Computed values

Formula & Case & Method & Remark & Result \\
\hline
amorphous Ga-Zn-O with Ga:Zn = 1:1 & O atom (bonded to 1 Ga and 2 Zn; 1.52 Å from the defect) at interstitial H (charge +1; as a hydroxyl; nearest metals Ga at 2.4 Å, Ga at 2.5 Å, Ga at 2.5 Å, Zn at 2.6 Å and Zn at 2.7 Å) & LAK on r²SCAN geometries & such values missed their lab check; a learned potential made the glass & ¹⁷O quadrupole coupling constant (C_Q) 3.29 MHz \\
an isolated pair of neutral Ne and Na atoms & lowest electronic state found, classical scattering by the repulsive part of the potential, by centre-of-mass energy & scalar-relativistic ωB97M-V & not checked against measurements & transport cross-section σtr at E = 100 eV 2.26 Å²; transport cross-section σtr at E = 300 eV 1.05 Å²; transport cross-section σtr at E = 1000 eV 0.438 Å²; transport cross-section σtr at E = 3000 eV 0.172 Å² \\
gaseous CuHCl⁻ & singlet, anion of: chlorohydridocopper & ωB97X-D3(BJ) & - & harm. freq. (mode 1/4, ascending) 315 cm⁻¹; harm. freq. (mode 2/4, ascending) 456 cm⁻¹; harm. freq. (mode 3/4, ascending) 457 cm⁻¹; harm. freq. (mode 4/4, ascending) 1704 cm⁻¹ \\
clean Mo(110) surface & Mo(CO)6 adsorbed on a full inhibitor layer of HCOOH (bound by HCOOH → CHO2* + ½ H2; 7.2 per nm²), supercell area of 1.54 nm² & rev-vdW-DF2//r²SCAN+rVV10 & not checked against measurements & molecular adsorption energy (negative if bound) -0.30 eV \\
RuCp2 adsorbed on fluorinated monoclinic HfO2(001), with 7.6 bridging F per nm² & adsorbed as the whole molecule, 0.95 per square nanometre & RPBE-D3//r²SCAN+rVV10 & not checked against measurements; one of several forms of this termination; the surface is metastable, as it has a lower form & adsorption energy (negative if bound) -0.58 eV \\
Nb/1T-PtS2 monolayer with one upper-face S monovacancy (one Nb atom, no substrate) & adsorbed from above & r²SCAN+rVV10 & - & Bader charge on the Nb atom 1.40 e; Nb magnetic moment (Hirshfeld) 0.98 μ_B; net spin moment 1 μ_B; shortest Nb-Pt distance 2.45 Å \\
α-GaN & point defect Ti_Ga, charge 0, spin 1/2, about Cs symmetry, nucleus: Ti with 4 N at 1.99 to 2.04 Å, part of the defect and with the most spin & r²SCAN on HSE06 geometries & not checked against measurements & e²qQ/h of ⁴⁷Ti 39.2 MHz \\
zinc blende GaAs & point defect F_As, neutral, off-site F, vacancy–interstitial-like, defect concentration 1×10²⁰ cm⁻³ & HSE06 (partly with r²SCAN force constants) + T-matrix and Boltzmann transport & the same calculation in r2SCAN missed its lab check & kL (T = 200 K) 27.3 W/mK; kL (T = 400 K) 16.8 W/mK; kL (T = 600 K) 12.4 W/mK \\
Al–Ce co-doped polar o-phase Hf0.5Zr0.5O2 (Pca2_1) with Al on 6.25% and Ce on 3.12% of cation sites, compensated by vacancies on 1.56% of O sites & fully relaxed, one Zr15Hf14Al2CeO63 SQS, uniform switching through the tetragonal P4_2/nmc structure & LDA & the same calculation in r2SCAN+rVV10 missed its lab check; the tetragonal structure is distorted; real films switch at far lower fields & Ec (intrinsic, max. path slope, forward) 16.8 MV/cm; backward intrinsic coercive field (maximum-slope estimate from the switching path) 17.3 MV/cm \\
Al0.75Sc0.25N:P (wurtzite, 2.08% of anion sites substituted) & zero external stress, random alloy modelled by one Al36Sc12PN47 SQS & HSE06 & not checked against measurements & unit-cell parameter a 3.241 Å; lattice parameter c 5.002 Å \\
boron-doped Al0.75Sc0.25N, rocksalt phase, doping level 12.5% of cation sites & zero external stress, random alloy modelled by one Al30Sc12B6N48 SQS & HSE06 on r²SCAN+rVV10 geometries & not checked against measurements & valence band offset relative to the wurtzite phase (anion-aligned) -0.08 eV; shift of the conduction band minimum from its wurtzite-phase value, referenced to the anions -0.14 eV \\
Ge–H bond scission by HF2⁻(aq) in the GeH(GeH3)2-H cluster model of germanium & 6 more waters included explicitly, 1 mol dm⁻³ etchant, proceeds directly with no adduct & LC-ωPBE-D3(BJ)/SMD//B3LYP-D4 & this method missed its lab check; the change with temperature is unreliable; ωB97M-V's barriers for Ge and SiGe are far above those from measured etch rates & common logarithm of the transition-state theory (TST) rate per bond per second in 1 molar etchant at 80 °C -8.7 \\